First-principles data

formula, symmetry, system, functional, remark, total magnetic moment per atom [μB/atom]
PdNi₃, -, "(110)-cut slab, about 8 Å thick ({111} on the underlying cubic axes), with Pt for the outermost Pd", DFT (r2SCAN), -, 0.7
FeCl3, -, sheet, DFT-PBEsol, not the ground state, 1.2
Ti2SiGe, -, "(100) film, about 7 Å thick (on the ordered crystal's own axes), with V for the outermost Ti", DFT-PBEsol, -, 0.3
Sr2ScRuO6, R-3, -, HSE03, -, 0.3
FeB-type MnB (001) surface, -, 4.1 Å film, DFT-PBE, doubtful, 0.5
ScNi₄N₅, No. 123, -, DFT-PBE, -, 0.0
Fe₂As, No. 129, -, WC, -, 1.0
SrCa₃Sc₂Ru₂O₁₂, No. 146, -, DFT-PBE, doubtful, 0.3
TiFeCl₆, No. 146, "2D slab, 1 layer", rev-vdW-DF2, -, 0.5
MgO, -, "(110) film, about 14 Å thick, with Ni for the outermost Mg", DFT-PBE, -, 0.2
L10 NiPd, No. 123, -, DFT-PBE, -, 0.5
TiFeB₂ (100) surface, No. 31, 7.5 Å film, DFT-PBE, not the ground state, 0.2